Simulation summary

w-GaN with a 180° domain wall on (11-20), armchair-type inversion domain boundary, (0001) biaxial strain +3% by r2SCAN+rVV10 (remark: not checked against measurements; small changes of the gap are unreliable) -> calculated band gap (of a single domain, on the supercell's k-mesh) 1.98 eV, calculated band gap (with the walls, on the supercell's k-mesh) 1.95 eV, valence band edge relative to a single domain's 0.04 eV, conduction band edge relative to a single domain's 0.01 eV